Simulation summary

PBEsol on HSE06 geometries run on cubic Y2O3 (space group Ia-3), Si on Y's site next to Zr on Y's site, charge +1, spin 1/2, on the Y site with 6 O at a mean 2.28 Å and the Y site with 6 O at a mean 2.28 Å, about C1 symmetry, nucleus: O with 4 Y at 2.24 to 2.31 Å, 4.25 Å from the atom with the most spin (remark: this charge is never the stable one) finished: Fermi contact hyperfine coupling a_iso of ¹⁷O = -11.2 MHz, anisotropic ¹⁷O hyperfine coupling constant b (A∥ = a + 2b) = -2.10 MHz, ¹⁷O NQCC = -0.94 MHz, integrated spin magnetization in the atom's Voronoi volume = 0.043 electrons
r²SCAN-D4//rev-vdW-DF2 run on solid Ca(C14H23)2(thf) (C14H23 has SMILES CC(C)c1cc(C(C)C)c(C(C)C)[cH-]1), molecular crystal, space group C2/c, 2 formula units per primitive cell, hypothetical packing copied from the Sr analogue (remark: the same calculation in rev-vdW-DF2 missed its lab check on differences between like compounds; melting and decomposition are ignored; this method overstates metal-organics' vapor pressures, on average over tenfold) finished: base-10 logarithm of the vapor pressure in Pa at 25 °C = -6.9, base-10 logarithm of the vapor pressure in Pa at 200 °C = 2.7, base-10 logarithm of the vapor pressure in Pa at 250 °C = 4.2, base-10 logarithm of the vapor pressure in Pa at 300 °C = 5.4, temperature for a sublimation pressure of 1 Torr = 458 K
rev-vdW-DF2 run on CH2 substituting for N in freestanding monolayer h-BN (remark: the same atoms are lower as another defect; such values missed their lab check) finished: (+/0) thermodynamic transition level above the valence band edge = 1.48 eV, ε(+1/0) vs. vacuum = -4.49 eV, acceptor ionization energy (0/-) = 2.05 eV, ε(0/-1) vs. vacuum = -3.92 eV
HSE run on an N dangling bond (backed by two Ga and one Al) with added F near the interface of Si3N4 on the polar faces of Al0.25Ga0.75N, 1.0 Å into the Al0.25Ga0.75N from interface 2, the N face, (000-1), of Al0.25Ga0.75N against Si3N4 (remark: one site in one model; the passivant doesn't stay bonded at the defect; the defect moves or rebonds away from this site; its depth differs with its charge; this method missed its lab check) finished: Fermi-contact term A_iso for N-14, atom of highest spin density, q = 0 = 14.9 MHz
RPBE on r²SCAN+rVV10 geometries run on a shorted capacitor of polar (Pca21) HfO2 (001) between Ti-ended TiB2(0001) electrodes, 8 cation planes thick, AlB2-type TiB2 strained to fit the film, abrupt single-domain model, polarization counted from cubic fluorite (remark: the same calculation in r2SCAN+rVV10 missed its lab check; includes any change in the interface's bonding) finished: ΔφBn on switching P from pointing toward the electrode to pointing away from it = 0.38 eV
RPBE on r²SCAN geometries run on CZr (space group Fm-3m, cubic), vacancy-mediated migration of Zn, on C's site, paired with a vacancy of C, rich limits set by the pure elements or spontaneous vacancies, ignoring other compounds (remark: the same calculation in r2SCAN missed its lab check; diffusion in real samples may be far faster) finished: diffusion activation energy at the equilibrium vacancy concentration under Zr-rich conditions = 2.91 eV, diffusion activation energy at the equilibrium vacancy concentration under C-rich conditions = 3.78 eV
r²SCAN+rVV10 run on bilayer of H-MoSTe (S-Mo-Te from the bottom) on H-MoSTe (Te-Mo-S from the bottom) with its upper layer shifted 7/12 of the cell's long diagonal from AbA AcA stacking, sites lettered from the bottom, anions in capitals, AbA BaB is at 1/3 (remark: not checked against measurements) finished: stacking energy relative to AbA BaB = 5.84 meV per unit cell, vertical distance between the nearest atomic planes of adjacent layers = 3.050 angstrom
ωB97M-V/SMD//B3LYP-D4 run on reaction of OH⁻ with Si(OH)3-CF3 in water that breaks the Si-C bond (cluster model of an as-made or post-plasma low-k film), 3 further explicit waters, etchant at 1 mol/L, associative path (remark: this method missed its lab check) finished: electronic part (gas phase) of the Gibbs activation barrier at 25 °C = 52.2 kJ/mol, ΔΔG‡_solv (continuum model, 25 °C) = -4.1 kJ/mol, zero-point energy contribution to the Gibbs free energy of activation at 25 °C = -4.9 kJ/mol, thermal enthalpy term in the activation free energy at 25 °C = -4.6 kJ/mol, entropic contribution (−TΔS‡) to the Gibbs free energy of activation at 25 °C = 11.3 kJ/mol
ωB97M-V//r²SCAN+rVV10 run on Zr(NMe2)4 adsorbed on hydroxylated monoclinic HfO2(001), with 7.6 bridging OH per nm², coverage 0.95 per nm², intact (remark: not checked against measurements; at best metastable, as a reacted form is lower in r2SCAN+rVV10) finished: E_ads (negative for stable adsorption) = -2.76 eV
r²SCAN run on a-GaZnO (Ga:Zn = 1:5), O atom (bonded to 4 Zn; 3.91 Å from the defect) at an O vacancy holding one H (charge -1; as H on metal; the missing O was bonded to 1 Ga and 3 Zn; nearest metals Ga at 1.6 Å, Zn at 1.8 Å, Zn at 2.1 Å, Zn at 2.7 Å and Ga at 3.2 Å) (remark: such values missed their lab check; a learned potential made the glass; metals trap two of the electrons, and in HSE06 such forms are almost never as stable as charge +1) finished: nuclear quadrupole coupling constant C_Q of ¹⁷O = -2.15 MHz, η (EFG) = 0.13
ωB97X-D3(BJ) run on reactant adduct in the vapor-phase protolysis step Sc(NH2)2Br + NH3 → Sc(NH2)3 + HBr, singlet finished: ΔS with respect to the free reactants at 298 K and 1 bar = -125.7 J/(mol K), overall charge on the first reactant's atoms by Hirshfeld (stockholder) partitioning = -0.27 e
HISS run on P vacancy (V_P) near the heterojunction of pseudomorphic In0.5Ga0.5P with GaAs(001), 0.7 Å into the In0.5Ga0.5P from interface 1, at a site bonded to 3 Ga + 1 In (remark: one site in one model; one charge is only metastable; the same calculation in HSE06 missed its lab check) finished: ε(+3/+1) − E_VBM, GaAs = -0.09 eV, ε(+2/+1) − E_VBM, GaAs = -0.24 eV
HSE06 ΔSCF on r²SCAN geometries run on amorphous In-Ga-Zn oxide (In:Ga:Zn = 4:2:3), Zn atom (with a share of the trapped electrons; neighbours O at 1.86, 2.00 and 2.21 Å; nearest metal In at 2.60 Å; 1.64 Å from the defect) at an O vacancy with one H 3.7 Å away (charge -1; as H on metal; the missing O was bonded to 1 In, 1 Ga and 2 Zn; the metals nearest to the vacant site are Zn at 1.6 Å, In at 2.0 Å, In at 2.2 Å, Zn at 2.3 Å and Ga at 3.0 Å) (remark: not checked against measurements; a learned potential made the glass; it may ionize in a larger cell; metals trap two of the electrons, and in HSE06 such forms are almost never as stable as charge +1; without the cell's charged background, about 0.2 eV higher per unit of positive charge) finished: zinc 2p core-level binding energy minus its mean value in the film without defects = 0.13 eV
PBEsol on HSE06 geometries run on wurtzite GaN (space group P6_3mc, hexagonal), Rh at the Ga position (Rh(Ga)), charge -1, spin 3/2, about C3v symmetry, nucleus: N with 4 Ga at 1.95 to 1.96 Å, 3.24 Å from the atom with the most spin finished: ¹⁴N Fermi contact hyperfine constant = 2.68 MHz, ¹⁴N anisotropic hyperfine constant b (A∥ = a + 2b) = 0.19 MHz, ¹⁴N nuclear quadrupole coupling constant = 0.00 MHz, integrated spin magnetization in the atom's Voronoi volume = 0.018 electrons
binary-encounter-Bethe (BEB) theory on G0W0 levels//ωB97X-D3(BJ) run on gaseous RuF2(NH2), name: amidodifluororuthenium (remark: not checked against measurements; a ground state's spin is unsure) finished: 10 eV total electron ionisation (EI) cross-section = 0.0665 Å², 12 eV total electron ionisation (EI) cross-section = 0.481 Å², 15 eV total electron ionisation (EI) cross-section = 1.37 Å², 20 eV total electron ionisation (EI) cross-section = 3.51 Å², 30 eV total electron ionisation (EI) cross-section = 6.68 Å², 50 eV total electron ionisation (EI) cross-section = 9.63 Å²
ωB97M-V/SMD//B3LYP-D4 run on the aqueous cleavage of the In-P bond of In(OH)2(H2O)-PH2 (a cluster model of InP) by acid hydrolysis with H3O⁺, 1 further explicit water, etchant at 1 mol/L, hydrolysis (remark: this method missed its lab check; includes the metal's uptake of water; the metal may hold too few waters; with so few waters the separated reactants lie too high, so the etchant seems too reactive) finished: ΔG of the reactant complex vs. separated reactants (25 °C) = -60.3 kJ/mol, relative Gibbs energy of transition state 1 with respect to the separated reactants, 2 H transfers, at 25 °C = 51.3 kJ/mol, Gibbs free energy of the intermediate (bond intact, no new ligand other than water on the metal) relative to the separated reactants at 25 °C = -24.0 kJ/mol, G_rel(TS2) at 25 °C (In–P bond rupture, isolated reactants = 0) = -7.8 kJ/mol, ΔG(separated reactants → product complex) at 25 °C = -9.2 kJ/mol